Computed values

formula & case & theory & remark & stable charge state with the Fermi level at the VBM of monoclinic HfO$_{2}$ [e] & most stable charge state with the Fermi level at the conduction-band minimum of monoclinic HfO$_{2}$ [e] \\
\hline
an O vacancy with added 2 F near the interface of monoclinic HfO2(001) on amorphous SiO2 & 0.2 Å into the monoclinic HfO2 from interface 1 & HISS & one site in one model; shallow levels aren't counted; includes a wider rearrangement of the stack & 0.00 & -2 \\